First-principles data

With DFT (r2SCAN), we obtain for iridium substituting for titanium (Ir_{Ti}) in rutile TiO2 (net magnetization 2 μB (q = +3), 3 μB (q = +2)) (remark: the spin is unsure; the carrier changes its orbital on the way; depends on the cell's size; the host also self-traps holes; from an extrapolated curve; such barriers missed their lab check, and real ones can be far lower) a classical hole trapping barrier from configuration-coordinate potential energy curves, defect charge +2 before capture of 0.08 eV and a Marcus activation energy for hole capture by the defect in charge state +2 of 0.08 eV.

Calculations on the reaction Hf-O + H2 → Hf-H + H-O of one molecule with one Hf-O bond in amorphous HfAl2O5 (at the bond with the lowest transition state found) with r²SCAN+rVV10 (remark: barely checked against measurements; a learned potential made the glass; probably about 0.2 eV too low, to judge by coupled cluster on molecules; the search is unsure in glasses with a metal; the attacked bond doesn't fully break; includes the molecule's move from another atom, where it may react more easily) yield an activation energy relative to the molecule's lowest-energy state next to the bond of 0.53 eV.

With HSE06 ΔSCF on r²SCAN+rVV10 geometries, we obtain for an F atom (in F5Mo; bonded to Mo; F-Mo 1.86 Å) of reacted MoF6 (split into F5Mo (on O and Y) and F (on Y)) on uncovered (111) face of Y2O3 in its bixbyite form (θ = 0.52 nm⁻²) (remark: its lab check passed, but had no case like this; other products may be lower; less sure, as electrons probably drifted into a level that the hole pulls down) a F 1s BE (vs. E_vac of the adsorbate-free surface, one-point calibration to experiment) of 689.84 eV.

Calculations on the reaction O(surface) + 1/2 S2(g) → S(surface) + 1/2 O2(g) on initially bare tetragonal SrTiO3(001), TiO2-ended, after replacing 2.5 O per nm² by S (surface unit cell of 1.21 nm²) with HSE06//r²SCAN+rVV10 (remark: not checked against measurements; a rebuilt layer, which a real surface needn't reach) yield a mean reaction energy between zero coverage and this coverage of 0.97 eV.

With rev-vdW-DF2, we obtain for the reaction AlCl* + H* → Al* + HCl* on Al/Cu-terminated η2-CuAl(001) (axes b < c < a) (remark: this method missed its lab check) an activation barrier from reactants adsorbed at infinite separation of 1.80 eV.

With CCSD(T)//ωB97X-D3(BJ), we obtain for the gas-phase dipolar dissociation e⁻ + SnF4(PH3) → SnF4⁻ + PH3⁺ + e⁻ (remark: not checked against measurements) a thermochemical onset at 0 K of 7.99 eV.

With PBEsol with a finer k-mesh on r²SCAN+rVV10 geometries, we obtain for a shorted capacitor of polar (Pca21) ZrO2 (001) between Ti-ended TiN(111) electrodes (8 cation planes thick, rock-salt TiN strained to fit the film, abrupt single-domain model, polarization counted from cubic fluorite, with 1/2 N added for each outermost cation at its top interface, polarized away from the top interface) (remark: the same calculation in HSE06 missed its lab check; a band edge is near the Fermi level in r2SCAN+rVV10, so carriers may spill into the film; electrons in the film probably pin an interface's barrier) an electron barrier height for polarization directed away from the interface of 0.79 eV, an electron barrier height for polarization directed toward the interface of 0.25 eV, a hole barrier Φ_h at the interface with negative bound polarization charge of 3.07 eV and a hole SBH at the interface on the head side of the polarization vector of 3.61 eV.

Calculations on the oxidation of the Si–H bond in the silicon cluster model Si(SiH3)3–H by aqueous H2O2 (oxidation by a one-step mechanism, 1 mol dm⁻³ etchant, 3 explicit water molecules added) with PBE0-D3(BJ)/SMD//B3LYP-D4 (remark: this method missed its lab check; the change with temperature is unreliable) yield a per-bond log10 TST rate (rate in s⁻¹) for 1 M etchant at T = 80 °C of -8.4.

Calculations on the ligand transfer F* + Hacac → acac* + HF, which hands acac to a top Ca atom (originally bonded to 7 F) on CaF2(111) (1.52 nm² cell) with transition-state theory on RPBE//r²SCAN+rVV10 (remark: r2SCAN+rVV10 missed its lab check on barriers; a lower path may exist; the products lie above the transition state) yield a log10(rate/s⁻¹) per free site, from the gas at 1 Torr and 150 °C of -12.1, a log10(rate/s⁻¹) per free site, from the gas at 1 Torr and 250 °C of -9.8 and a log10(rate/s⁻¹) per free site, from the gas at 1 Torr and 350 °C of -8.3.

Calculations on a complex of germanium substituting for silicon and a potassium interstitial defect (Ge_{Si}–K_{i}) in quartz (SiO2) (P3221, #154) (charge 0, spin 1/2, about C1 symmetry, nucleus: K with 8 O at 2.43 to 2.88 Å, part of the defect, 3.09 Å from the atom with the most spin) with DD-PBE0 on HSE06 geometries (remark: this charge is never the stable one) yield an e²qQ/h of ³⁹K of -4.77 MHz and a net unpaired spin inside the atomic Voronoi polyhedron of 0.001 electrons.

Calculations on diffusion of the pair of substitutional Si and a vacancy on Ta sites along the Σ7 (21-30) twin boundary in WC-type TaN with RPBE (remark: not checked against measurements; not relaxed in its magnetic state) yield an E_segr vs the same defect in bulk TaN (<0 = bound) of -1.38 eV.

With r²SCAN+rVV10 on rev-vdW-DF2 geometries, we obtain for an ordered monolayer of the alkyne C20H38 (R-C≡CH → RCC* + ½ H2, R = octadecyl) on unfunctionalized TiN(100) (surface density 3.74 molecules per nm², 1 in each cell) (remark: this kind of calculation missed its lab check; such changes were mostly too negative) a change in work function after coating (Δφ) of 0.96 eV.

Calculations on an O atom (bonded to 2 Ga and 1 Zn; 3.27 Å from the defect) at an O vacancy (charge 0; the missing O was bonded to 2 Ga and 1 Zn; nearest metals Ga at 1.6 Å, Zn at 1.8 Å, Ga at 2.3 Å, Ga at 2.5 Å and Zn at 3.4 Å) in gallium zinc oxide (amorphous, 2 Ga per 1 Zn) with LAK on r²SCAN geometries (remark: such values missed their lab check; a learned potential made the glass) yield a ¹⁷O C_Q of 4.47 MHz.

With RPBE on rescaled r²SCAN geometries, we obtain for He_{i} migration in Pd (Fm-3m, #225) (remark: not checked against measurements; run without spin, though r2SCAN would give the crystal moments) a 3D migration energy barrier E_m without zero-point correction of 0.11 eV and an energy barrier to diffusion in 3D with zero-point vibrational energy from r2SCAN of 0.08 eV.

Calculations on interstitial H next to interstitial O in 4H-SiC (P63mc) (net spin 1 μB at charge 0 and 0 μB at charge -1, in a metastable form at charge 0) with DFT (r2SCAN) (remark: one charge is never the lowest (negative U); from an extrapolated curve; such barriers missed their lab check, and real ones can be far lower) yield a nonradiative electron capture barrier in the Marcus approximation, charge state 0 before capture of 1.67 eV, a classical hole trapping barrier from configuration-coordinate potential energy curves, defect charge -1 before capture of 0.00 eV and a Marcus activation energy for hole capture by the defect in charge state -1 of 0.00 eV.

Calculations on a Zn atom (bonded to 4 O at 1.89 to 2.03 Å) (the higher in coupling of 2 such) in indium zinc oxide (amorphous, 1 In per 2 Zn) (quenched, defect-free, sample ID 7) with r²SCAN with semicore states (remark: such values missed their lab check; a learned potential made the glass; the sign means little, as η is near 1) yield a ⁶⁷Zn quadrupolar coupling constant C_Q of 16.6 MHz.

With HSE06 (partly with r²SCAN force constants) + T-matrix and Boltzmann transport, we obtain for an aluminum interstitial defect (Al_{i}) in InP (charge state +2, 1 unpaired electron, free-carrier scattering neglected) (remark: the same calculation in r2SCAN missed its lab check on dopants that give free carriers; the defect's scattering is probably a little low; leaves out scattering by the defect's spin or reorientation) a lattice thermal conductivity (LTC) with 1 × 10^17 defects/cm^3 at T = 300 K of 71.5 W/mK, a κ_L at 300 K with 1 × 10¹⁸ defects/cm³ of 69.5 W/mK, a phononic thermal conductivity at 300 K with 1 × 10¹⁹ defects per cubic centimetre of 56.5 W/mK, a lattice thermal conductivity κ_L (300 K, 1e20 defects/cm³) of 29.5 W/mK and a κ_ph (T = 300 K, n_def = 1 × 10²¹ cm⁻³) of 14.6 W/mK.

Calculations on the transition state of the gas-phase abstraction Hf(N(CH3)2)3Cp + CH3 → Hf(CH3NCH2)(N(CH3)2)2Cp + CH4 (doublet-state reaction) with ωB97X-D3(BJ) yield a breaking C–H bond length of 1.25 Å, a Mayer bond order of the scissile carbon–hydrogen bond of 0.64, a bond-forming C···H distance of 1.51 Å and a Mayer bond order of the developing carbon–hydrogen bond of 0.39.

With hybrid DFT (HSE06), we obtain for a complex of arsenic substituting for nitrogen and phosphorus substituting for nitrogen (As_{N}–P_{N}) in GaN (charge +1, spin 1/2, about C1 symmetry, nucleus: Ga with 2 N at 1.87 Å, 1 P at 2.23 Å and 1 As at 2.30 Å, 2.3 Å from the atom with the most spin) (remark: the sign means little, as η is near 1) a ⁶⁹Ga quadrupolar coupling constant C_Q of 39.1 MHz and a nuclear quadrupole coupling asymmetry η of 0.98.

With r²SCAN molecular dynamics, we obtain for the recoil ejection of O from the surface of aminated monoclinic HfO2(001), with 3.8 bridging NH2 and 3.8 bridging OH per nm² (kick along the outward normal to the O atom, which has 3 O-Hf bonds to the surface and lies 2.63 Å below the highest atom, 1.06 nm² cell at 0 K, one trajectory after a recoil of 12.42 eV) a ΔE_pot(t = 4.45 fs) of 0.81 eV, a ΔE_pot(t = 9.15 fs) of 2.41 eV, a ΔE_pot(t = 13.42 fs) of 4.12 eV, a ΔE_pot(t = 19.33 fs) of 6.23 eV, a ΔE_pot(t = 26.44 fs) of 7.69 eV and a ΔE_pot(t = 33.15 fs) of 8.42 eV.

Calculations on silver substituting for aluminum (Ag_{Al}) in Mo3Al (Pm-3n, #223) with optB86b-vdW on r²SCAN geometries (remark: not checked against measurements) yield an Ag impurity formation energy, referenced to bulk Ag and bulk Al of 2.35 eV.

Calculations on vanadium on the aluminum sublattice at a threading screw dislocation with b = [0001] in AlN (P63mc, #186) (b = [0001], line direction [0001], lowest-energy core found, one defect every 10.0 Å along the line) with DFT (r2SCAN) yield a V nearest-neighbour distance at the dislocation core (q = 0) of 1.96 Å, a Löwdin charge on V at the dislocation core in charge state 0 of 1.32 e, a Hirshfeld μ(V), core site, charge state 0 of 1.85 μB, a lowest-energy site to core center distance (q = 0) of 1.9 Å and a ΔV/V (Voronoi) of its most favorable site in the clean core (q = 0) of 18.8 %.

Calculations on (Sc,W)-codoped Hf0.5Zr0.5O2 in the non-polar Pbcn phase, with Sc on 6.25% and W on 3.12% of cation sites (zero external stress, random alloy modelled by one Zr15Hf14Sc2WO64 SQS) with DFT (r2SCAN) (remark: not checked against measurements) yield a total energy relative to the ferroelectric orthorhombic phase (Pca21) of 32.2 meV per formula unit.

With r²SCAN ΔSCF on r²SCAN+rVV10 geometries, we obtain for a surface Ru atom (bonded to 9 Ru, and to 2 C of the adsorbate; 0.1 Å above the adsorbate-free surface's top heavy atom) beside intact adsorbed Mo(C6H6)2 on clean Ru(0001) surface (θ = 0.99 nm⁻²) (remark: its lab check passed, but had no case like this; partly dissociated, with a bond stretched by over 18%; at best metastable, as a reacted form is lower) a binding energy of the Ru 3d5/2 photoemission line (zero at the Fermi level, calibrated using one measured line) of 279.71 eV, a Ru 3d5/2 relative binding energy (substrate line set to zero) of -0.29 eV, a Ru 3d5/2 CLS in the initial-state approximation, relative to the substrate peak of -0.28 eV and a final-state contribution to the Ru 3d5/2 core-level shift relative to the substrate peak of -0.01 eV.